Computed values

Compound	Space group	Functional	Result
CeAuIn	P-62m	DFT (r2SCAN)	average Ce Bader charge 1.48 e; average Au Bader charge -1.47 e; average In Bader charge -0.01 e
LaZrIn2	P4/mmm	DFT (r2SCAN)	average La Bader charge 0.96 e; average Zr Bader charge 0.91 e; average In Bader charge -0.94 e
NiCuAl	P63/mmc	DFT (r2SCAN)	average Ni Bader charge -1.42 e; average Cu Bader charge -0.34 e; average Al Bader charge 1.77 e
Ba5Sr2Ta3O15	I4	DFT (r2SCAN)	average Ba Bader charge 1.59 e; average Sr Bader charge 1.60 e; average Ta Bader charge 2.94 e; average O Bader charge -1.33 e
NaLiB2N2H10	P-1	DFT (r2SCAN)	average Na Bader charge 0.88 e; average Li Bader charge 0.90 e; average B Bader charge 1.95 e; average N Bader charge -1.49 e; average H Bader charge -0.27 e
YNi2Zn10	Fmmm	DFT (r2SCAN)	average Y Bader charge 1.66 e; average Ni Bader charge -0.40 e; average Zn Bader charge -0.09 e
Nb6Cr5Al	Immm	DFT (r2SCAN)	average Nb Bader charge 0.32 e; average Cr Bader charge -0.36 e; average Al Bader charge -0.13 e
Ca2Pt3Si	R-3m	DFT (r2SCAN)	average Ca Bader charge 1.38 e; average Pt Bader charge -1.07 e; average Si Bader charge 0.47 e
Ba2Pd5Pt5	Pmmm	DFT (r2SCAN)	average Ba Bader charge 1.34 e; average Pd Bader charge -0.13 e; average Pt Bader charge -0.41 e
Sr2ZnGe2O7	P-421m	DFT (r2SCAN)	average Sr Bader charge 1.67 e; average Zn Bader charge 1.33 e; average Ge Bader charge 2.39 e; average O Bader charge -1.35 e
Cu7Au4Ge	P-1	DFT (r2SCAN)	average Cu Bader charge 0.21 e; average Au Bader charge -0.40 e; average Ge Bader charge 0.15 e
Ca6Au5P	Immm	DFT (r2SCAN)	average Ca Bader charge 1.40 e; average Au Bader charge -1.31 e; average P Bader charge -1.83 e